Crystal; System; Method; Lowest Hirshfeld (stockholder) charge at any one magnesium centre [e]; Most positive Mg net atomic charge by Hirshfeld partitioning [e]; Lowest Hirshfeld (stockholder) charge at any one fluorine centre [e]; Most positive F net atomic charge by Hirshfeld partitioning [e]; Minimum stockholder (Hirshfeld) spin population at an individual Mg atom; max. Hirshfeld spin on any one Mg atom
gaseous [(MgF2)2]⁻; doublet, rearranged, anion of: magnesium difluoride dimer; ωB97X-D3(BJ); 0.09; 0.50; -0.48; -0.37; 0.02; 0.93